Computed values

r2SCAN+rVV10 predicts that the band of the bend of OH bonded to Si (mixed with the Si-O stretch of OH bonded to Si; motion of the slab's own bonds; the higher in wavenumber of 2 such; 3 modes per cell) at the reacting site before the step O-SiMe3* + Si2Cl6 → O-Si(SiCl3)Cl2* + SiMe3Cl (earlier: SiMe3(NMe2) binds at O-H and loses NMe2 as HNMe2; SiCl3 = trichlorosilyl) on α-cristobalite SiO2(101) with a single-silanol density of 4.9 nm⁻² (cell area 1.6 nm²) (remark: such values missed their lab check in r2SCAN+rVV10) has a harmonic wavenumber of the band's lowest mode of 963 cm-1 and a harmonic wavenumber of the band's highest mode of 984 cm-1.